Simulation summary

Sc3Pb in P63/mmc, No. 194 | PET-OMat-S (machine-learned potential) | Hill shear modulus: 32.80 GPa | Hill-averaged Young's modulus: 82.54 GPa | C11: 96.13 GPa | C12: 40.22 GPa | C13: 34.41 GPa | C33: 101.3 GPa
SbTeS in C2/m, No. 12 | PET-OMAD-S (machine-learned potential) (remark: doubtful: it relaxed to a cell whose proportions differ from the given one's by over 8%) | Hill shear modulus: 13.62 GPa | Hill-averaged Young's modulus: 34.91 GPa | VRH Poisson's ratio: 0.281 | polycrystalline longitudinal sound velocity: 2.799 km s⁻¹ | transverse wave speed cT in a polycrystalline solid: 1.544 km s⁻¹ | Debye temperature derived from elastic moduli: 170.2 K
RuCuIn in P4/nmm, No. 129 | PET-MAD-S 1.6 (machine-learned potential) | Hill shear modulus: 59.68 GPa | Hill-averaged Young's modulus: 156.6 GPa | C11: 242.0 GPa | C12: 101.4 GPa | C13: 116.8 GPa | C33: 141.5 GPa
CsRb3Mg4Bi4 in I4mm | MACE-MPA-0 (machine-learned potential) | Hill shear modulus: 11.07 GPa | Hill-averaged Young's modulus: 27.58 GPa | maximum zone-centre phonon frequency ω_max of the modelled cell: 220.1 1/cm | mixing enthalpy with respect to P4/nmm CsMgBi and P4/nmm RbMgBi: 2.030 meV atom⁻¹ | VRH Poisson's ratio: 0.245 | polycrystalline longitudinal sound velocity: 2.599 km s⁻¹
Mg2LaZnP3 in P63/mmc, No. 194 | PET-MAD-S 1.6 (machine-learned potential) | Hill shear modulus: 39.33 GPa | Hill-averaged Young's modulus: 97.39 GPa | C11: 130.8 GPa | C12: 35.38 GPa | C13: 29.00 GPa | C33: 111.8 GPa
Rb4SSe in P4/mmm, No. 123 | vdW-DF-cx | Hill shear modulus: 7.50 GPa | Hill-averaged Young's modulus: 19.90 GPa | C11: 28.79 GPa | C12: 17.02 GPa | C13: 12.02 GPa
Zr8Pt2AgAu in I4/mmm | PET-OMat-S (machine-learned potential) | Hill shear modulus: 44.33 GPa | Hill-averaged Young's modulus: 118.1 GPa | maximum zone-centre phonon frequency ω_max of the modelled cell: 213.0 1/cm | mixing enthalpy with respect to P4/mmm Zr4PtAg and P4/mmm Zr4PtAu: -0.953 meV atom⁻¹ | VRH Poisson's ratio: 0.332 | polycrystalline longitudinal sound velocity: 4.315 km s⁻¹
Ga2B4N3P3 in C222 | GGA-PBEsol | Hill shear modulus: 117.4 GPa | Hill-averaged Young's modulus: 291.6 GPa | VRH Poisson's ratio: 0.241 | calculated Vickers hardness (empirical relation): 17.73 GPa | polycrystalline longitudinal sound velocity: 9.016 km s⁻¹